Calculated properties

When Ru(0001) with adsorbed SiH3 is calculated with rev-vdW-DF2, the net Bader charge of the adsorbate is 0.23 e, the work function change upon adsorption at one adsorbate per 1.02 nm² is -0.25 eV and the maximum harmonic vibrational wavenumber of the adsorbate is 2140 cm^-1.